Simulation summary

Calculations on KScSe2 (P-3m1) with QSGW yield a calculated smallest direct gap of 3.721 eV.

Calculations on MgAl2Te4 (I-4) with LAK yield a calculated smallest direct gap of 2.804 eV.

Calculations on BiSCl (P3m1) (fixed BiSBr cell) with rVV10 yield a calculated smallest direct gap of 1.579 eV. Measurements on unstrained BiSCl (SbSI type, Pnma) find a band gap of 1.89 eV.

With DFT-HSE06, we obtain for Sr2Zn2BiSbF2 (P4mm) a calculated smallest direct gap of 0.474 eV.

With DFT-HSE06, we obtain for SrCdO2 (R-3m) a calculated smallest direct gap of 3.542 eV.

Calculations on In2Al3P5 (I-4m2) with DFT-HSE06 yield a calculated smallest direct gap of 2.365 eV.

Calculations on Cs2MgH4 (I4/mmm) with DD-RSH-CAM yield a calculated smallest direct gap of 5.426 eV.

Calculations on Sr2MgPbTe4 (P2/m) with GW (G₀W₀@PBEsol) yield a calculated smallest direct gap of 2.620 eV.

Calculations on RbBa2TaO5 (Immm) with GW (G₀W₀@HSE06) yield a calculated smallest direct gap of 5.182 eV.

With WC, we obtain for SnGeS4 (P-42c) a calculated smallest direct gap of 1.199 eV.

Calculations on Cu2ZnSiS4 (Pmn21) (uniaxial strain ∥ [001]: +2.25%, transverse dimensions constant) with GW (G₀W₀@r2SCAN) yield a calculated smallest direct gap of 2.159 eV. Measurements on unstrained Cu2ZnSiS4 (wurtz-stannite, Pmn21) find a smallest direct gap of 3.32 eV (300 K).

Calculations on Rb2HfBr4I2 (C2/m) (+2.4% uniaxial strain along [010], other dimensions held) with HISS yield a calculated smallest direct gap of 4.325 eV.